compound & system & method & remark & adsorption energy for molecular (undissociated) adsorption, negative if favorable [eV] \\
\hline
amorphous Si$_{3}$N$_{4}$ with 4.3 NH$_{2}$ and 4.3 NH per 100 Å² of surface & MoCl5 adsorbed on a full inhibitor layer of butylamine (bound by BuNH2 → C4H11N*; 1.7 per nm²), 1.16 nm² cell & optB88-vdW//r2SCAN+rVV10 & not checked against measurements; one patch of a glass that a learned potential made; the slab has a lower form & -2.32 \\
a-SiO$_{2}$ with an OH site density of 4.1 sites/nm² & tetrakis(ethylmethylamido)hafnium adsorbed on a full inhibitor layer of (dimethylamino)trimethylsilane (bound by SiMe3(NMe2) + H* → SiC3H9* + C2H7N; 2.8 per nm²), 1.45 nm² cell & HSE06-D3(BJ)//r2SCAN+rVV10 & not checked against measurements; one patch of a glass that a learned potential made; the slab has a lower form & -0.77 \\